Within DFT (PBE), wurtzite CdS (P63mc) (-0.8% biaxial strain in the (0001) plane) is found to have a lattice parameter along the a axis of 4.166 Å, a c of 6.883 Å, a mass per unit volume of 4.636 g/cm3, an average nearest-neighbor distance of 2.559 Å, a shortest Cd nearest-neighbour distance of 2.559 Å and a longest Cd bond length in the first coordination shell of 2.569 Å. When unstrained CdS (greenockite, hexagonal, P63mc) is measured, the density is 4.82 g/cm³. When unstrained CdS (hexagonal, P63mc) is measured, a = 4.137 Å. NaMoC3 (Pm-3m) (on the lattice of NaMoO3) was studied in DFT-LDA (remark: doubtful), where its electronic density of states near the Fermi level (within about 0.2 eV) equals 0.611 states/eV per atom. Zr2Pd3AlCl2 (I-4m2, no. 119) (under 1 GPa pressure) was studied in PBE+D3(BJ), where its volumetric strain equals -1.871 %. Within DFT-LDA, HfZrNi2Sn2 (R3m) (-1% uniaxial strain along [0001]) is found to have a computed min. direct gap of 0.897 eV. Within RPBE, BaAl2TiO6 (I-42m, no. 121) is found to have a computed bandgap energy of 1.48 eV. Within DFT (PBE), Ti2CN (P3m1, no. 156) is found to have a lattice parameter along the a axis of 3.036 Å, a c of 14.88 Å, a mass per unit volume of 5.105 g/cm3, an average nearest-neighbor distance of 2.133 Å, a shortest Ti nearest-neighbour distance of 2.120 Å and a longest Ti bond length in the first coordination shell of 2.175 Å. KFeF3 (P4/mmm) was studied in rSCAN, where its net magnetization equals 0.00 μ_B/atom. ordered K0.5Rb1.5NiO2 (Amm2, no. 38) ((001) plane strained biaxially by +2.4%) was studied in LDA+U, where its largest local magnetic moment (spin contribution) equals 1.317 Bohr magnetons. chalcopyrite ZnSnP2 (I-42d) was studied in CHGNet 0.3.0 (machine-learned potential), where its second-order elastic constant C44 equals 13.04 GPa, its Poisson's ratio from the Hill-averaged bulk and shear moduli equals 0.410, its polycrystalline longitudinal elastic wave velocity vl equals 4.178 km/s, its transverse acoustic velocity vT in polycrystalline form equals 1.629 km/s and its Debye characteristic temperature from elastic data equals 192.7 K. Experimentally, it has a Debye temperature of 352 K (chalcopyrite). PtZn2 (Fm-3m) was studied in DFT (PBE), where its enthalpy of formation equals -0.35 eV/atom. Within MACE-MPA-0 (machine-learned potential), ordered AlSb0.5As0.5 (P-4m2, no. 115) (under 4 GPa pressure) is found to have a volume per atom of 24.9 A^3/atom. Within PET-MAD-S 1.6 (machine-learned potential), TaNbCN (P3m1, no. 156) ((10-10) plane strained biaxially by -3.6%) (remark: without LO-TO splitting) is found to have a highest-frequency Γ mode without LO–TO splitting of 688 cm^-1. Within PET-MAD-S 1.6 (machine-learned potential), Li2La2Hf3Se10 (I4/mmm, no. 139) (under 4 GPa pressure) is found to have a volume per atom of 22.8 A^3/atom. Within PET-OMat-S (machine-learned potential), TlAlSSe (P4/mmm, no. 123) is found to have an enthalpy of formation of -0.24 eV/atom. cubic ZnTe ((001) plane strained biaxially by -1.5%) was studied in DFT (PBE), where its lowest optical phonon frequency at Γ (imaginary shown as negative) equals 176.3 cm^-1. In2GeSiO7 (Cm, no. 8) ((001) plane strained biaxially by +1%) was studied in DFT (PBEsol), where its volume per atom equals 12.5 A^3/atom.